DFT results

Crystal & Space group & Case & Functional & Carbon adsorption energy calculated with the RPBE functional [eV] & CH$_3$ adsorption energy (RPBE) [eV] & RPBE adsorption energy difference ΔE_C − ΔE_CH$_3$ [eV] \\
\hline
NdRhCuGe2 & Cmme & (131) surface & RPBE & 3.16 & 0.90 & 2.26 \\